1. Ag3Pd2Sr(11-20) slab (P6/mmm): r2SCAN meta-GGA surface energy 1.0 J m⁻²
2. KGaS2O8(1 1 -2) slab (C2/m): r2SCAN meta-GGA surface energy 0.4 J m⁻²
3. La2GeS(1 0 5) slab (I4_1/amd): r2SCAN+rVV10 surface energy 1.0 J m⁻²
4. ZnK2Se2(0 1 0) slab (Ibam): r2SCAN+rVV10 surface energy 0.3 J m⁻²
5. Y16Al15VO48 (P-1), (102) surface: r2SCAN meta-GGA surface energy 1.7 J m⁻²
6. Ni2CoTi(1 1 1) slab (P4/mmm): r2SCAN meta-GGA surface energy 2.5 J m⁻²
7. BeSiAs2 (Pna21), (120) surface: r2SCAN+rVV10 surface energy 1.0 J m⁻²
8. Cu6Ge(11-20) slab (R-3): r2SCAN meta-GGA surface energy 1.5 J m⁻²
9. Co2TiGa (Fm-3m), (331) surface: r2SCAN meta-GGA surface energy 2.5 J m⁻²
10. Ti2Zr(10-12) slab (P6/mmm): DFT-LDA surface energy 2.2 J m⁻²
11. Cu2HgSnTe2S2 (C2), (001) surface: r2SCAN meta-GGA surface energy 0.4 J m⁻²
12. Bi5PS6 (C2/m), (20-1) surface: r2SCAN meta-GGA surface energy 0.2 J m⁻²
13. Ti5ON4(0 1 1) slab (Immm): r2SCAN meta-GGA surface energy 1.6 J m⁻²
14. NiCaGe2O6(1 1 -1) slab (C2/c): r2SCAN meta-GGA surface energy 1.1 J m⁻²
15. CuI2O6(1 0 0) slab (P2_1): r2SCAN+U surface energy 0.4 J m⁻²
16. MgCa7F16(1 0 0) slab (Fm-3m): r2SCAN meta-GGA surface energy 1.5 J m⁻²
17. AlTh2(1 1 1) slab (I4/mcm): r2SCAN meta-GGA surface energy 1.3 J m⁻²
18. Al5Co(1 1 0) slab (I4/mcm), non-spin-polarized: DFT (PBEsol) surface energy 1.3 J m⁻²
19. ordered CuIn0.5Al0.5Se1.5S0.5(1 0 0) slab (P1): r2SCAN meta-GGA surface energy 0.4 J m⁻²
20. sulvanite-type VCu3Te4(1 1 1) slab: r2SCAN+rVV10 (remark: may be polar) surface energy 0.7 J m⁻²
21. BaCa3Ni4(SO4)8 (C2), (11-1) surface: r2SCAN+U surface energy 0.6 J m⁻²
22. Ga4In2O9(01-11) slab (P-3c1): DFT (PBEsol) surface energy 1.3 J m⁻²
23. Ga5V2(1 1 0) slab (P4/mbm): r2SCAN meta-GGA surface energy 1.5 J m⁻²
24. WFe2O6(1 1 0) slab (P4_2/mnm): r2SCAN meta-GGA surface energy 0.6 J m⁻²